r2SCAN ΔSCF on r2SCAN+rVV10 geometries gives a Br atom (bonded to Hf; accepting an H bond from O; one of 3 alike) of intact adsorbed HfBr4 on amorphous HfO2 with a surface OH density of 6.7 nm⁻² (θ = 0.84 nm⁻²) (remark: not checked against measurements; one small patch, and a learned potential made the glass) a core-level Br 3d5/2 binding-energy shift (relative to Br bonded to Hf in gaseous HfBr4) of -2.96 eV, an initial-state part of the Br 3d5/2 shift (relative to Br bonded to Hf in gaseous HfBr4) of -1.99 eV and a final-state (screening) part of the Br 3d5/2 shift (relative to Br bonded to Hf in gaseous HfBr4) of -0.97 eV.

PBEsol ΔSCF on r2SCAN+rVV10 geometries predicts that a Br atom (bonded to 3 Cu of the surface) of reacted BBr3 (split into BBr2 (on Cu) and Br (on Cu)) on bare Cu(111) surface (θ = 1.14 nm⁻²) (remark: not checked against measurements; other products may be lower) has a core-level Br 3d5/2 binding-energy shift (relative to Br bonded to B in gaseous BBr3, after adding the adsorbate-free surface's work function) of -3.03 eV.

HSE06 ΔSCF on r2SCAN+rVV10 geometries predicts that a Br atom (in AlBr2; bonded to Al; accepting 3 H bonds from N; one of 2 alike) of the adsorbed product of the step N-H* + AlBr3 → N-AlBr2* + HBr on AlN(10-10) surface with every topmost Al capped by one NH2 and every topmost N by one H (θ = 1.08 nm⁻²) (remark: not checked against measurements; the product may have lower forms) has a core-level Br 3d5/2 binding-energy shift (relative to Br bonded to Al in gaseous AlBr3) of -3.21 eV.

HSE06 ΔSCF on r2SCAN+rVV10 geometries predicts that a Br atom (in Br3Hf; bonded to Hf, and to Si of the surface) of reacted HfBr4 (split into Br3Hf (on O and Si) and Br (on Si)) on dehydrated amorphous SiO2 with strained, exposed Si sites and 1.4 free OH/nm² (θ = 0.69 nm⁻²) (remark: not checked against measurements; one small patch, and a learned potential made the glass; the surface is metastable, as it has a lower form; other products may be lower) has a core-level Br 3d5/2 binding-energy shift (relative to Br bonded to Hf in gaseous HfBr4) of -0.28 eV.

PBEsol ΔSCF on r2SCAN+rVV10 geometries predicts that a Br atom (bonded to Si of the surface; one of 2 alike) of reacted Br2 (split into 2 × Br (on Si)) on H-covered Si(100)-p(2×1) with all dimers doubly occupied (one H per dimer Si) (θ = 0.85 nm⁻²) (remark: not checked against measurements; other products may be lower) has a core-level Br 3d5/2 binding-energy shift (relative to Br bonded to Br in gaseous Br2) of -3.43 eV.

RPBE ΔSCF on r2SCAN+rVV10 geometries predicts that a Br atom (bonded to Ti, and to 3 Ru of the surface; one of 2 alike) of intact adsorbed TiBr4 on bare Ru(0001) surface (θ = 0.99 nm⁻²) (remark: not checked against measurements; partly dissociated, with a bond stretched by over 18%) has a core-level Br 3d5/2 binding-energy shift (relative to Br bonded to Ti in gaseous TiBr4, after adding the adsorbate-free surface's work function) of -1.40 eV.

r2SCAN ΔSCF on r2SCAN+rVV10 geometries gives a Br atom (bonded to 3 Rh of the surface) of adsorbed atomic Br on bare Rh(111) surface (θ = 1.01 nm⁻²) (remark: not checked against measurements) a core-level Br 3d5/2 binding-energy shift (relative to Br bonded to H in gaseous HBr, after adding the adsorbate-free surface's work function) of -3.14 eV, an initial-state part of the Br 3d5/2 shift (relative to Br bonded to H in gaseous HBr, after adding the adsorbate-free surface's work function) of 1.09 eV and a final-state (screening) part of the Br 3d5/2 shift (relative to Br bonded to H in gaseous HBr, after adding the adsorbate-free surface's work function) of -4.23 eV.

HSE06 ΔSCF on r2SCAN+rVV10 geometries gives a Br atom (bonded to Hf, and to Al of the surface) of intact adsorbed HfBr4 on amorphous Al2O3 with a surface OH density of 7.2 nm⁻² (θ = 0.90 nm⁻²) (remark: not checked against measurements; one small patch, and a learned potential made the glass; the surface is metastable, as it has a lower form; a bond of the surface opens) a core-level Br 3d5/2 binding-energy shift (relative to Br bonded to Hf in gaseous HfBr4) of -2.37 eV.

RPBE ΔSCF on r2SCAN+rVV10 geometries predicts that a Br atom (bonded to 3 Co of the surface) of reacted HBr (split into Br (on Co) and H (on Co)) on bare Co(0001) (coverage 1.19 per nm²) (remark: not checked against measurements; other products may be lower) has a core-level Br 3d5/2 binding-energy shift (relative to Br bonded to H in gaseous HBr, after adding the adsorbate-free surface's work function) of -3.46 eV.

PBEsol ΔSCF on r2SCAN+rVV10 geometries gives a Br atom (in Br2Si; bonded to Si) of reacted SiBr4 (split into Br2Si (on Ir) and 2 × Br (on Ir)) on bare Ir(111) surface (θ = 0.98 nm⁻²) (remark: not checked against measurements; other products may be lower) a core-level Br 3d5/2 binding-energy shift (relative to Br bonded to Si in gaseous SiBr4, after adding the adsorbate-free surface's work function) of -1.76 eV.

RPBE ΔSCF on r2SCAN+rVV10 geometries predicts that a Br atom (bonded to Si of the surface) of reacted HBr (split into Br (on Si) and H (on Si)) on clean (010) face of orthorhombic NiSi (Pnma, shortest axis b) (θ = 0.89 nm⁻²) (remark: not checked against measurements; the thin slab distorts; the surface is metastable, as it has a lower form; other products may be lower) has a core-level Br 3d5/2 binding-energy shift (relative to Br bonded to H in gaseous HBr, after adding the adsorbate-free surface's work function) of -3.96 eV.

r2SCAN ΔSCF on r2SCAN+rVV10 geometries predicts that a Br atom (bonded to Si and Co of the surface) of reacted HBr (split into Br (on Co and Si) and H (on Co)) on clean CoSi2(111) surface with Si–Co–Si trilayer termination (θ = 0.91 nm⁻²) (remark: not checked against measurements; other products may be lower) has a core-level Br 3d5/2 binding-energy shift (relative to Br bonded to H in gaseous HBr, after adding the adsorbate-free surface's work function) of -3.11 eV, an initial-state part of the Br 3d5/2 shift (relative to Br bonded to H in gaseous HBr, after adding the adsorbate-free surface's work function) of 0.81 eV and a final-state (screening) part of the Br 3d5/2 shift (relative to Br bonded to H in gaseous HBr, after adding the adsorbate-free surface's work function) of -3.92 eV.

PBEsol ΔSCF on r2SCAN+rVV10 geometries gives a Br atom (bonded to Ga of the surface) of reacted HBr (split into Br (on Ga) and H (on N)) on pristine GaN (10-10) facet (θ = 1.01 nm⁻²) (remark: not checked against measurements; other products may be lower) a core-level Br 3d5/2 binding-energy shift (relative to Br bonded to H in gaseous HBr) of -3.60 eV.

PBEsol ΔSCF on r2SCAN+rVV10 geometries gives a Br atom (bonded to H, and to Ru of the surface) of intact adsorbed HBr on pristine RuAl (110) facet (θ = 1.00 nm⁻²) (remark: not checked against measurements; at best metastable, as a reacted form is lower) a core-level Br 3d5/2 binding-energy shift (relative to Br bonded to H in gaseous HBr, after adding the adsorbate-free surface's work function) of -1.88 eV.

HSE06 ΔSCF on r2SCAN+rVV10 geometries predicts that a Br atom (no bond to the surface; accepting 3 H bonds from N) of reacted HBr (split into Br (with no bond to the surface) and H (on N)) on amorphous Si3N4 with 4.3 NH2 and 4.3 NH per nm² (coverage 0.86 per nm²) (remark: not checked against measurements; one small patch, and a learned potential made the glass; the surface is metastable, as it has a lower form; other products may be lower) has a core-level Br 3d5/2 binding-energy shift (relative to Br bonded to H in gaseous HBr) of -6.08 eV.